Formula	Space group	System	Method	Remark	Result
CaCu2S4Si	I-42m	-	r2SCAN meta-GGA	-	length of lattice vector a 5.876 Å; c 9.073 Å; density ρ 3.429 g/cm3; avg. NN distance rNN 2.257 Å
AgBO4Zn2	I-42m	-	r2SCAN meta-GGA	-	directionally averaged hole effective mass (harmonic mean) 1.443 m0
NaNCO	R3m	at 10 GPa	r²SCAN+rVV10	-	directionally averaged hole effective mass (harmonic mean) 1.731 m0
HfMo2N2Ti	Pm	-	DFT (PBEsol)	-	vL (polycrystal) 6.819 km s⁻¹; polycrystalline transverse sound velocity 3.870 km s⁻¹; Debye temperature from elastic constants 552.2 K
AlCo3W2	Cmmm	-2.4% biaxial strain in the (001) plane	HSE06 hybrid DFT	without LO-TO splitting	highest phonon wavenumber at q = 0 (without LO–TO splitting) 484 cm⁻¹
AsGaOZn	Pca21	-	r2SCAN meta-GGA	-	directionally averaged hole effective mass (harmonic mean) 1.161 m0
Ag3BaSi	I4mm	-	PET-OMAD-S (machine-learned potential)	-	G_Hill 21.37 GPa; Young's modulus E in the Hill approximation 57.81 GPa; single-crystal elastic constant C11 114.3 GPa; single-crystal elastic constant C12 27.36 GPa; single-crystal elastic constant C13 53.97 GPa; single-crystal elastic constant C33 90.19 GPa
AgNa3Te	P63/m	-	revTPSS	doubtful	DOS near EF (about ±0.2 eV) 0.208 states/eV per atom
Pb3CdSn2Te6	Amm2	-	PET-OMAD-S (machine-learned potential)	-	average volume per atom 31.6 Å3/atom
Au2GaSnSr	Imm2	-	HSE06 hybrid DFT	-	minimum optical phonon frequency ω_min at the Γ point (imaginary modes negative) 41.88 cm⁻¹
BrCl4IRb2Th	Cm	-	r2SCAN meta-GGA	without LO-TO splitting	highest phonon wavenumber at q = 0 (without LO–TO splitting) 290 cm⁻¹
Au2K	Imma	-	r²SCAN+SOC	-	DOS near EF (about ±0.2 eV) 0.211 states/eV per atom